Simulation summary

According to GGA-PBEsol, H interstitial at the 1/3⟨11-20⟩{1-100} edge dislocation in Ru (space group P6_3/mmc) (slip vector 1/3⟨11-20⟩, slip plane (1-100), dislocation line parallel to [0001], linear defect density 1 per 8.5 Å) has a shortest interatomic distance to H at the core of 1.87 angstrom, a Löwdin atomic charge of H at the dislocation core of -0.13 e, a distance of the lowest-energy site from the dislocation core centre of 2.5 angstrom and an excess Voronoi volume of the lowest-energy site, evaluated in the undecorated dislocation core of 10.7 %.
At the r²SCAN level, Sr on Al's site in wurtzite AlN (space group P63mc) shows a no. of unpaired e⁻ (charge 0) of 1 and a no. of unpaired e⁻ (charge -1) of 0.0.
At the transition-state theory on ωB97M-V//r2SCAN+rVV10 level, the reaction C3H9Si* + H2O → C3H10OSi + H* at a full inhibitor layer of (diethylamino)trimethylsilane (bound by SiMe3(NEt2) + H* → SiC3H9* + C4H11N; 2.5 per nm²) on amorphous HfO2 with 6.7×10¹⁴ OH/cm² (1.19 nm² supercell, gas pressure 10 Pa) (remark: r2SCAN+rVV10 missed its lab check on layers' densities and losses; one patch of a glass that a learned potential made; the loss may only thin the layer; with estimated vibrations) shows a log10 of the site-normalized net reaction rate in s⁻¹ at 150 °C, with competing channels neglected of -14.4, a log10 of the site-normalized net reaction rate in s⁻¹ at 250 °C, with competing channels neglected of -11.6, a log10 of the site-normalized net reaction rate in s⁻¹ at 350 °C, with competing channels neglected of -9.6 and a log10 of the site-normalized net reaction rate in s⁻¹ at 450 °C, with competing channels neglected of -8.2.
At the GGA-PBEsol level, antisite disorder in Al3Sc (space group Pm-3m) (long-range order parameter 0.90, where 1 is ordered and 0 random) shows a typical Sc–Sc nearest-neighbor distance of 4.02 angstrom, a typical interatomic distance from scandium to the closest aluminum atom of 2.87 angstrom and a typical Al–Al nearest-neighbor distance of 2.87 angstrom.